Computed values

* TiTa2B4 (space group Immm, #71): r²SCAN real part of the dielectric function at 633 nm 2.1, imaginary part of the dielectric function at 633 nm 21
* Zr2Pt2Al (space group P4/mbm): r²SCAN real part of the dielectric function at 633 nm 0.00, imaginary part of the dielectric function at 633 nm 19
* HfNiAl2 (space group P4/mmm): r²SCAN real part of the dielectric function at 633 nm -0.28, imaginary part of the dielectric function at 633 nm 18
* FeIr4CuGa2 (space group P4/mmm, #123): r²SCAN real part of the dielectric function at 633 nm 5.9, imaginary part of the dielectric function at 633 nm 22
* La3FeSb (space group Pm-3m, #221): r2SCAN+rVV10 real part of the dielectric function at 633 nm 9.4, imaginary part of the dielectric function at 633 nm 18
* Pd8Ga (space group I4/mmm): r²SCAN real part of the dielectric function at 633 nm -14, imaginary part of the dielectric function at 633 nm 17
* DyAl3 (space group R-3m, #166): r²SCAN real part of the dielectric function at 633 nm 2.7, imaginary part of the dielectric function at 633 nm 28
* SrPtSi3 (space group I4mm, #107): r²SCAN real part of the dielectric function at 633 nm -2.7, imaginary part of the dielectric function at 633 nm 12
* LiNi3Si (space group Cmcm, #63): r²SCAN real part of the dielectric function at 633 nm -4.9, imaginary part of the dielectric function at 633 nm 15
* ordered NiIn0.5Ga0.5 (space group P4/mmm, #123): r²SCAN real part of the dielectric function at 633 nm 1.2, imaginary part of the dielectric function at 633 nm 17
* NiRhO4 (space group Cmmm, #65): r2SCAN+U real part of the dielectric function at 633 nm -4.9, imaginary part of the dielectric function at 633 nm 12
* V2CrNiIr2Al2 (space group P-4m2, #115): r²SCAN real part of the dielectric function at 633 nm 13, imaginary part of the dielectric function at 633 nm 22
* La4PNS2 (space group P2/m, #10): r²SCAN real part of the dielectric function at 633 nm 2.7, imaginary part of the dielectric function at 633 nm 0.90
* CaAu3In3 (space group Pmmn, #59): r²SCAN real part of the dielectric function at 633 nm -13, imaginary part of the dielectric function at 633 nm 14
* LaCoGeSi2 (space group I4mm): r²SCAN real part of the dielectric function at 633 nm 4.8, imaginary part of the dielectric function at 633 nm 25
* ZrPd2Pt5 (space group I4/mmm, #139): r²SCAN real part of the dielectric function at 633 nm -15, imaginary part of the dielectric function at 633 nm 32
* Ba3PdAu (space group C2/m, #12): r²SCAN real part of the dielectric function at 633 nm 0.35, imaginary part of the dielectric function at 633 nm 7.8
* Pt2InSi2 (space group C2/m, #12): r²SCAN real part of the dielectric function at 633 nm 10, imaginary part of the dielectric function at 633 nm 19
* Au5In2Ge (space group P1, #1): r²SCAN real part of the dielectric function at 633 nm -23, imaginary part of the dielectric function at 633 nm 20
* YCu4Al (space group Cmmm, #65): r²SCAN real part of the dielectric function at 633 nm -11, imaginary part of the dielectric function at 633 nm 7.5
* Nb2Rh4Zn3 (space group C2/m): r²SCAN real part of the dielectric function at 633 nm 6.0, imaginary part of the dielectric function at 633 nm 29
* La4Ni2Zn3 (space group C2/m, #12): r²SCAN real part of the dielectric function at 633 nm -4.9, imaginary part of the dielectric function at 633 nm 20
* BaLaNi2P2 (space group P-3m1, #164): r²SCAN real part of the dielectric function at 633 nm 1.0, imaginary part of the dielectric function at 633 nm 9.1
* Sc4HfAg3 (space group P4/mmm): r²SCAN real part of the dielectric function at 633 nm -4.3, imaginary part of the dielectric function at 633 nm 9.6
* Cu2BSe3 (space group Cmc2_1, #36): r²SCAN real part of the dielectric function at 633 nm 3.1, imaginary part of the dielectric function at 633 nm 0.75
* YMg3Pd2 (space group P6/mmm): r²SCAN real part of the dielectric function at 633 nm -10, imaginary part of the dielectric function at 633 nm 7.3
* ScTi2ZnN (space group P4/mmm, #123): r²SCAN real part of the dielectric function at 633 nm 6.2, imaginary part of the dielectric function at 633 nm 19
* palladium monogermanide (space group P6_3/mmc, #194): r²SCAN real part of the dielectric function at 633 nm -7.9, imaginary part of the dielectric function at 633 nm 12
* Li5MgAu6 (space group P2/m, #10): r²SCAN real part of the dielectric function at 633 nm -22, imaginary part of the dielectric function at 633 nm 16
* SrPd8Ga4 (space group I4/mmm, #139): r²SCAN real part of the dielectric function at 633 nm -5.4, imaginary part of the dielectric function at 633 nm 16
* Ba2In3Sn (space group Cm): r²SCAN real part of the dielectric function at 633 nm 7.0, imaginary part of the dielectric function at 633 nm 22
* Mg3IrCu (space group Cmcm, #63): r²SCAN real part of the dielectric function at 633 nm -8.9, imaginary part of the dielectric function at 633 nm 12